| formula | symmetry | theory | energy of formation [eV per atom] |
|---|---|---|---|
| monoclinic Sn<sub>3</sub>W<sub>2</sub>O<sub>9</sub> (tin tungsten oxide) | P2<sub>1</sub>/c | r2SCAN | -1.87 |
| monoclinic Be<sub>2</sub>B<sub>3</sub>C<sub>2</sub>N<sub>7</sub> | Cm | rev-vdW-DF2 | -0.91 |
| rhombohedral Na<sub>2</sub>YScS<sub>4</sub> (sodium yttrium scandium sulfide) | R-3m | r2SCAN | -2.07 |
| orthorhombic TlMnBr<sub>3</sub> (thallium manganese bromide) | Cmcm | r2SCAN+U+rVV10 | -1.15 |
| tetragonal Cs2PdI2Cl4 | I4/mmm, No. 139 | r2SCAN+rVV10 | -1.36 |
| YMo2Si | Cmcm | r2SCAN | -0.31 |
| rhombohedral AuSbTe<sub>3</sub> | R-3m | r2SCAN+D4 | -0.05 |
| monoclinic CaHfSi<sub>2</sub>O<sub>7</sub> | C2 | r2SCAN | -3.37 |
| orthorhombic YOI | Pnma | r2SCAN+rVV10 | -2.92 |
| orthorhombic LaGaSnO<sub>5</sub> (lanthanum gallium tin oxide) | Pbam | r2SCAN | -2.54 |
| hexagonal HfNbB<sub>4</sub> (hafnium niobium boride) | P6/mmm | r2SCAN | -0.93 |
| orthorhombic ordered Ge<sub>0.75</sub>Si<sub>0.25</sub>O<sub>2</sub> | Cmmm | r2SCAN | -2.07 |
| Ti3CN2 | Immm | r2SCAN | -1.66 |
| KPtBi | P21/m | r2SCAN | -0.43 |
| tetragonal Sc<sub>4</sub>NbN<sub>5</sub> (scandium niobium nitride) | I4/m | r2SCAN | -2.00 |
| 1T'-TaTe<sub>2</sub> | - | r2SCAN+rVV10 | -0.43 |